Simulation summary

O vacancy close to the o-Hf$_{0.5}$Zr$_{0.5}$O$_2$(100)/a-SiO$_2$ heterointerface, d = 4.4 Å from interface 1 into a-SiO$_2$, local coordination 2 × Si by TASK (remark: one site in one model; not converged with the cell's size; the same calculation in HSE06 missed its lab check) -> position of the +2/0 level above the valence-band top of orthorhombic Hf$_{0.5}$Zr$_{0.5}$O$_2$ 3.77 eV
otherwise clean Si(001)-2×1, reaction PH2* → PH* + H* (decomposition of an adsorbed fragment; the group's H moves to a surface Si atom that is two bonds from its site, and its P atom bonds to a surface Si atom that is two bonds from its site) at the two atoms of one dimer (Ge-PH2 and Ge-H), 2.36 nm² cell by rev-vdW-DF2//r2SCAN+rVV10 (remark: not checked against measurements; a bare dimer is flat rather than buckled in some state) -> ΔE$_{rxn}$ -0.19 eV, reaction energy for forming the product at the most favourable site found -0.61 eV
BHN(C(CH$_3$)(NCH$_3$))(CH$_3$) adsorbed at the (111) facet of Ni by RPBE//rev-vdW-DF2 (remark: the same calculation in rev-vdW-DF2 missed its lab check) -> E$_{form}$ using BH$_3$, NH$_3$, CH$_4$ and H$_2$ gases as references 3.52 eV
0.5 ML O(3-fold hollow)/Mo(110)-(2×1), surface Mo atom (bonded to 2 O and 10 Mo, and to Cl of the adsorbate; 1.1 Å below the adsorbate-free surface's top heavy atom; one of 2 alike) beside the adsorbed product of the step HfCl4 → HfCl3* + Cl*, 0.89 nm⁻² coverage by RPBE ΔSCF on r2SCAN+rVV10 geometries (remark: its lab check passed, but had no case like this; the product may have lower forms) -> Mo 3d5/2 binding energy (referenced to the Fermi level, calibrated to one measured line) 228.24 eV, E$_B$(Mo 3d5/2) − E$_B$(substrate Mo 3d5/2) 0.34 eV
native cobalt oxide, modelled as wurtzite CoO(0001) with 5.7 bridging OH/nm², reaction Hf(OiPr)4 → Hf(OiPr)3* + OiPr* (Hf(OiPr)4 = tetraisopropoxohafnium), slab cell with a surface area of 1.40 nm² by optB88-vdW//r2SCAN+rVV10 (remark: r2SCAN+rVV10 missed its lab check on barriers; the saddle may be that of another motion; this method nearly closes the oxide's gap) -> TS energy relative to separated reactants -2.04 eV
Ag5 cluster on Ag(111), minimum-energy piled-up or vertical arrangement by r2SCAN+rVV10 -> d$_{min}$(Ag-Ag) in the cluster 2.74 Å, d$_{min}$ to surface Ag 2.74 Å, Σq_Bader over the cluster atoms 0.00 e, cluster net spin magnetic moment from Hirshfeld analysis 0.0 Bohr magnetons, cluster–support adhesion energy, E$_{adh}$ (gas-phase cluster fixed in the adsorbed geometry as reference, positive for binding) 6.81 eV
LaRh$_3$B$_2$ (P6/mmm), geometry optimized at the r²SCAN level by r2SCAN -> v$_F$ (Fermi-surface average) 5.79 ×10⁵ m/s
gas-phase reaction SiH3I → SiH3 + I by r2SCAN+rVV10//PBE0-D3(BJ) (remark: not checked against measurements) -> ΔH$_{rxn}$ at 298 K 294.8 kJ mol⁻¹
single Au atom on free-standing 1L 1H-MoS$_2$ with one S vacancy in the upper face at ε = +4% (biaxial tension) by HSE06+rVV10 on r2SCAN+rVV10 geometries (remark: not checked against measurements; from below, a trap on the path costs more to leave) -> through-layer migration barrier for an atom landing on the upper face, relative to its landing site 3.49 eV, out-of-plane diffusion barrier across the sheet from the bottom side, from the landing site 1.39 eV
Pca2₁ ZrO$_2$ with 6.25% Gd on cation sites, compensated by vacancies on 1.56% of O sites, Zr$_{30}$Gd$_2$O$_{63}$ SQS supercell, one configuration, matched to the polar phase's (001) plane at -3% biaxial strain, own lowest-energy orientation by HSE06 on r2SCAN+rVV10 geometries (remark: not checked against measurements; 4f levels left out) -> highest occupied state relative to that of the polar Pca2_1 film (anion alignment) -0.15 eV, E$_{CBM}$ − E$_{CBM}$(polar Pca21 film), aligned at the anions -0.30 eV
gaseous GeF4(NCMe), name: (acetonitrile)tetrafluorogermanium by ωB97X-D3(BJ) -> widest F–Ge–N angle 180 °
amorphous In-Ga-Zn oxide (In:Ga:Zn = 5:1:6), O atom (neighbours In at 2.07 Å (which has 5 O), In at 2.07 Å (5 O), In at 2.12 Å (5 O); 2.74 Å from the defect) at an O vacancy (charge +2; the missing O was bonded to 1 In, 1 Ga and 1 Zn; nearest metals Zn at 2.4 Å, Ga at 2.7 Å, In at 2.8 Å, Zn at 3.2 Å and Zn at 3.3 Å), 1 eV broadening, energy scale calibrated to ZnO's measured peak by r2SCAN with half a core hole (remark: not checked against measurements; a learned potential made the glass) -> absolute height of the 1st of 3 peaks in the oxygen K-edge absorption spectrum 1.22 Mb, maximum cross-section σ$_{max}$ of O K-edge absorption peak 2 of 3 0.88 Mb, O K-edge XANES peak cross-section (peak 3 of 3) 0.57 Mb
gaseous RuI2, name: ruthenium diiodide by ωB97X-D3(BJ) -> distance from central Ru to ligand I 2.537 Å, angle I-Ru-I 180 °
amorphous SiO$_2$ with 4.1×10¹⁴ OH/cm², reaction O-H* + HfCp(OMe)3 → O-Hf(C5H5)(OMe)2* + MeOH (HfCp(OMe)3 = (cyclopentadienyl)trimethoxohafnium) at a full inhibitor layer of (dimethylamino)trimethylsilane (bound by SiMe3(NMe2) + H* → SiC3H9* + C2H7N; 2.8 per nm²), less one molecule per cell,, slab cell with a surface area of 1.45 nm² by ωB97M-V//r2SCAN+rVV10 (remark: not checked against measurements; one patch of a glass that a learned potential made; the slab has a lower form) -> TS energy relative to separated reactants -0.73 eV, E$_a$ from the adsorbed state 0.12 eV, shift of the transition-state energy by the inhibitor, inhibited less uninhibited surface, each at its best site 0.35 eV, reaction energy before product desorption, relative to the separated reactants -1.38 eV, ΔE$_{rxn}$ (separated reactants → separated products) -0.72 eV
unsupported 5-cation-layer ZrO$_2$ (111) slab cleaved from the monoclinic P21/c phase, after adsorption of 4 HF per 49 Å² on each of the two surfaces by one-shot HSE06 on r2SCAN+rVV10 orbitals and geometries (remark: not checked against measurements; sensitive to the arrangement of H; the k-mesh can miss a band edge) -> EA (bulk band edge, mean of both faces) 3.27 eV
amorphous ternary oxide containing indium and zinc in a mole ratio of 2 to 1, In atom (bonded to 4 O and 1 H; to 5 O without the defect; 1.88 Å from the defect) at an O vacancy holding two H (charge 0; as two H on metals; the missing O was bonded to 2 In and 2 Zn; nearest metals In at 2.1 Å, Zn at 2.2 Å, Zn at 2.3 Å, In at 2.3 Å and Zn at 3.3 Å) by r2SCAN (remark: such values missed their lab check, which had only other elements; a learned potential made the glass) -> indium-115 quadrupolar coupling C_Q 260 MHz, asymmetry parameter η of the electric field gradient tensor 0.34
a-In–Ga–Zn–O with cation ratio In:Ga:Zn = 1:2:1, O atom (neighbours Ga at 1.90 Å (which has 3 O), Ga at 1.91 Å (5 O), Zn at 2.09 Å (5 O), In at 2.28 Å (6 O); 2.95 Å from the defect) at an O vacancy (charge +1; the missing O was bonded to 2 Ga and 1 Zn; nearest metals Ga at 1.7 Å, Zn at 2.0 Å, Ga at 2.6 Å, Zn at 3.4 Å and Ga at 3.5 Å) by HSE06 on r2SCAN geometries (remark: a learned potential made the glass; this form is never the stable one in HSE06) -> s-orbital spin population in the atom's PAW sphere 0.005 electrons, p spin population ρ$_p$ inside the atom's PAW sphere 0.036 electrons
gas-phase reaction AlH3 + NH3 → AlH2(NH2) + H2 by PBE0-D3(BJ) (remark: not checked against measurements) -> heat of reaction at 298 K (ΔH, negative if exothermic) -85.0 kJ mol⁻¹, entropy change of the reaction at 298 K and 1 bar -18 J/(mol K)
additional Cl atom in a-MoN, in one cell, at the most stable site, with nearby atoms Mo 2.54, Mo 2.58, Mo 2.58, N 2.91 Å away by r2SCAN (remark: a most stable site has a host atom moved to another place, and a lower one may have been missed; a learned potential made the glass) -> Cl vib. freq. (lowest of 3, fixed host) 149 cm^-1, rigid-host ν$_{vib}$(Cl) for the middle of the three modes 191 cm^-1, ω$_{max}$ of the three Cl vibrational modes in the frozen-host approximation 274 cm^-1
the reaction CH2NH2* → CHNH2* + H* on Al/Ni-terminated NiAl(110) by harmonic transition-state theory on rev-vdW-DF2 (remark: this method missed its lab check on barriers) -> decadic logarithm of the forward rate coefficient in s⁻¹ at 200 °C 6.6, decadic logarithm of the forward rate coefficient in s⁻¹ at 300 °C 7.6, decadic logarithm of the forward rate coefficient in s⁻¹ at 400 °C 8.4, log10 of the reverse rate constant in s⁻¹ at 300 °C, per site at unit coverages 9.1
gas-phase abstraction Cu(iPr-amd) + H → Cu(CH3CH(CH2)NC(CH3)NCH(CH3)CH3) + H2, iPr-amd: N,N'-diisopropylacetamidinate by ωB97M-V//ωB97X-D3(BJ) (remark: this method missed its lab check on transition metals' reaction enthalpies) -> heat of reaction ΔH at 298 K -33.3 kJ mol⁻¹, ΔG$_{rxn}$ (100 °C, 1 bar) -35.5 kJ mol⁻¹, ΔG$_{rxn}$ (200 °C, 1 bar) -36.4 kJ mol⁻¹, ΔG$_{rxn}$ (300 °C, 1 bar) -37.4 kJ mol⁻¹, ΔG$_{rxn}$ (400 °C, 1 bar) -38.4 kJ mol⁻¹
aqueous cleavage of the Si-Ge bond of Si(OSiH3)3-GeH3 (a cluster model of SiGe under its native oxide) by HF, 1 M etchant, 3 more waters treated explicitly, associative channel by ωB97M-V/SMD//B3LYP-D4 (remark: this method missed its lab check; ωB97M-V's barriers for Ge and SiGe are far above those from measured etch rates) -> Gibbs energy of activation at 25 °C taken as the largest increase from the reactants or any preceding minimum 77.6 kJ mol⁻¹, lg(k/s⁻¹) per bond from Eyring theory at 25 °C and c(etchant) = 1 mol/L -0.8, Eyring log(k$_2$/M⁻¹ s⁻¹) per bond at 25 °C and infinite dilution -0.8
gaseous AlMe2Cl(OH2) by PBE0-D3(BJ) -> shortest centre–ligand Al–C bond length 1.947 Å, largest Al-C separation between central Al and a ligand C 1.957 Å, Al-L bond length (L bound through Cl) 2.173 Å, Al-L bond length (L bound through O) 2.018 Å, IAO partial charge of the central Al atom 1.10 e, q(Al) of the central atom from Bader analysis 2.37 e
aqueous cleavage of the Si-Si bond of SiH2(OH)-SiH2PH2 (a cluster model of phosphorus-doped silicon) by HF, 1 M etchant, 3 more waters treated explicitly, associative channel by LC-ωPBE-D3(BJ)/SMD//B3LYP-D4 (remark: this method missed its lab check) -> Gibbs free energy of association of the separated reactants into the reactant complex at 25 °C 22.8 kJ mol⁻¹, ΔG at 25 °C from the separated reactants to the first transition state (Si–F bond formation with hydrogen transfer) 63.7 kJ mol⁻¹, relative Gibbs energy of the intermediate adduct (25 °C, separated reactants taken as zero) 55.7 kJ mol⁻¹, free energy of the second transition state (Si–Si bond breaking, 2 hydrogen transfers) with respect to the isolated reactants at 25 °C 101.7 kJ mol⁻¹, G(product complex) − G(separated reactants) at 25 °C -81.9 kJ mol⁻¹
transition state of the gas-phase protolysis Ir(EtCp)(cod) + HCOOH → Ir(HCOO)(cod) + EtCpH, singlet path; EtCpH: 1-ethylcyclopentadiene, cod: 1,5-cyclooctadiene by ωB97X-D3(BJ) -> Ir···C separation in the bond undergoing cleavage 2.25 Å, Mayer bond order for the Ir-C bond being cleaved 0.88, H···O separation in the bond undergoing cleavage 1.23 Å, Mayer bond order for the H-O bond being cleaved 0.44, interatomic distance R(Ir-O) of the incipient bond 2.14 Å, Ir–O Mayer bond order (forming bond) 0.36
3-layer stack of GaS in AbbA BaaB AbbA stacking, bottom-up stacking notation, uppercase anions by r2SCAN+rVV10 (remark: not checked against measurements) -> valence band edge E$_v$ relative to the upper vacuum level (at fractional position 0.10 along the line from Γ to K) -6.055 eV, wavefunction weight on layer 1 from the bottom at the valence band edge E$_v$ 24 %, wavefunction weight on layer 2 from the bottom at the valence band edge E$_v$ 51 %, wavefunction weight on layer 3 from the bottom at the valence band edge E$_v$ 24 %, M-valley conduction band edge E$_c$ relative to the vacuum level on the upper side -3.886 eV, fraction of the CBM probability density in layer 1 from the bottom 24 %
the gas-phase reaction BHCl2 → BHCl + Cl by a collision-limit estimate on ωB97M-V//PBE0-D3(BJ) (remark: not checked against measurements) -> upper limit of log10 k∞ (k∞ in s⁻¹) at 200 °C -40.0, upper limit of log10 k∞ (k∞ in s⁻¹) at 300 °C -30.0, upper limit of log10 k∞ (k∞ in s⁻¹) at 400 °C -23.0
wurtzite GaN (P63mc), Sn on Ga's site next to a vacancy of Ga, charge -1, spin 1/2, about C1 symmetry, nucleus: Ga with 4 N at 1.92 to 1.96 Å, 1.92 Å from the atom with the most spin, the lower in isotropic coupling's size of 2 such by DD-PBE0 on HSE06 geometries -> ⁶⁹Ga nuclear quadrupole coupling eQV_zz/h 13.7 MHz, local spin population from Voronoi analysis -0.004 electrons
O at the coincidence interface of Ru(0001) with N-terminated WC-type TaN(0001), substituting on the most open Ru site, one solute atom per 1.01 nm², matched at 16:13 surface cells, rotated by 13.9°, TaN strained by 2.2% and 2.2% by r2SCAN (remark: not checked against measurements; an idealized interface, with no sites tried inside the TaN; the solute relaxes over 1 Å off that site) -> segregation energy from interstitial solution in bulk ruthenium (negative when the solute is bound) 0.07 eV
single Ni atom on S-deficient freestanding monolayer 1T-TiS$_2$, with a closest pair of S atoms removed from the top and bottom surfaces by HSE06+rVV10 on r2SCAN+rVV10 geometries (remark: not checked against measurements; the empty opening is metastable) -> through-plane migration barrier across the sheet from the deepest site 1.45 eV
bare Cu(111), reaction tBuCOOH → C5H9O2* + H* (by C-H scission; tBuCOOH = pivalic acid), 0.88 nm² cell by r2SCAN+rVV10 -> Bader charge of the reacting Cu atom at the transition state 0.17 e, Bader charge of the reacting C atom at the transition state -0.19 e, Bader charge of the reacting H atom at the transition state -0.12 e
rock-salt Al$_{0.75}$Sc$_{0.25}$N doped with 8.33 at.% B (cation basis), fully relaxed, single Al$_{32}$Sc$_{12}$B$_4$N$_{48}$ SQS by r2SCAN+rVV10 -> cell volume normalised by the number of cation sites 18.27 Å³